Compound; Space group; System; Functional; Remark; Substitution energy E_sub [eV]
Hf2NiP; P-1; P-site As, on 1 of 8 sublattice sites; PET-OMat-S (machine-learned potential); -; 0.8
ordered Cs0.5K0.5NaTe; P4mm; Te-site Br (site 2 of 2), on 1 of 8 sublattice sites; SCAN; doubtful: it includes the strain energy of another functional's geometry; 0.4
La6BiSe5; C2/m; Se-site Cl (site 1 of 3), on 1 of 15 sublattice sites; LDA; doubtful: it includes the strain energy of another functional's geometry; 0.4
Sr3Al2Ge4; C2/m; Al-site Hg, on 1 of 6 sublattice sites; HSE06; doubtful: it includes the strain energy of another functional's geometry; 0.7
PdCo3SiGe3; Cm; Pd-site Pt, on 1 of 4 sublattice sites; HSE06; -; -0.1
ordered Sn0.4375Ge0.4375Si0.125; P3m1; Ge-site Ga (site 3 of 7), on 1 of 21 sublattice sites; SOGGA; doubtful: it includes the strain energy of another functional's geometry; 0.1
TiPd9Al2; P4/mmm; Pd-site Ag (site 3 of 4), on 1 of 36 sublattice sites; r2SCAN; -; 0.4
Ba2Hg; I4/mmm; Hg-site Au, on 1 of 9 sublattice sites; PET-MAD-S 1.6 (machine-learned potential); -; -0.4
InGa4AlP6; Pmm2; Si substituting for Ga (site 2 of 4), 1 in 8; SevenNet-l3i5 (machine-learned potential); -; 0.6
SrHf3N4; P6_3/mmc; N-site As (6-fold site), on 1 of 24 sublattice sites; MS0; doubtful: it includes the strain energy of another functional's geometry; 4.2
Y2IrSi; C2; Ir-site Ag, on 1 of 7 sublattice sites; r2SCAN+SOC; doubtful: it includes the strain energy of another functional's geometry; 1.4
K2Zn3O4; C2/c; O-site N (site 1 of 2), on 1 of 16 sublattice sites; PBEsol; -; 4.5
Li2GeZrSe4; P2/m; Se-site Sb (next to 1 Ge, 3 Li and 2 Zr), on 1 of 16 sublattice sites; r2SCAN+SOC; doubtful: it includes the strain energy of another functional's geometry; 2.4
PdNiF6; R-3; Ni-site Cu, on 1 of 4 sublattice sites; PBEsol; -; 0.8
Co2Al5; P6_3/mmc; Co-site Ga (12-fold site), on 1 of 8 sublattice sites; HSE06; doubtful: it includes the strain energy of another functional's geometry; 2.3
Cu2CdSnSSe3; Cm; Se-site Te (site 2 of 2), on 1 of 12 sublattice sites; LDA; doubtful: it includes the strain energy of another functional's geometry; 0.5
Hf6RuGa2; P-62m; Ga-site Pb, on 1 of 6 sublattice sites; PBEsol; -; 0.8
B2 CoGa; -; Co-site Au, on 1 of 16 sublattice sites; r2SCAN+rVV10; -; 0.6
HfNi2ZnAl4; I4/mmm; Ti substituting for Hf, 1 in 4; r2SCAN; -; 0.1
Cu3AlTe4; P-43m; Co substituting for Al, 1 in 4; rVV10; doubtful: it includes the strain energy of another functional's geometry; 0.9
wolframite-type scandium niobate; P2/c; Sc-site Ca, on 1 of 4 sublattice sites; PET-OMat-S (machine-learned potential); -; 3.4
indium vanadate-V; -; In-site Cu, on 1 of 4 sublattice sites; PBEsol; -; 3.9
ordered GaP0.8Sb0.2; Cm; Ga-site Pb (site 3 of 5), on 1 of 15 sublattice sites; PBEsol; -; 2.1
Ca5Ir3O12; P-62m; B substituting for O (5-fold site), 1 in 24; r2SCAN; -; 6.4
Ba3CaPd; R-3m; Ca-site La, on 1 of 7 sublattice sites; PBEsol; -; 1.1
TaNbMoRh; F-43m; Rh-site Ag, on 1 of 8 sublattice sites; MS-B86bl; doubtful: it includes the strain energy of another functional's geometry; 1.9
La3BiSe2; P-3m1; Te substituting for Se, 1 in 8; rVV10; doubtful: it includes the strain energy of another functional's geometry; 0.9
ordered Cd0.5Hg0.25Zn0.25Te; R3m; Hg-site Ga, on 1 of 4 sublattice sites; r2SCAN+D3(BJ); -; 0.4
Nb6RhAu; Pm-3; Cd substituting for Au, 1 in 4; PBEsol; -; 1.1
ordered MoS0.5SeTe0.5; Cm; Te-site Bi (site 2 of 2), on 1 of 4 sublattice sites; rVV10; -; 1.3
Ru2Al3; I4/mmm; Ru-site Co, on 1 of 10 sublattice sites; mBEEF; doubtful: it includes the strain energy of another functional's geometry; 0.6
CuInTe2 (copper indium telluride); I-42d; In-site Al, on 1 of 8 sublattice sites; r2SCAN+SOC; doubtful: it includes the strain energy of another functional's geometry; -0.2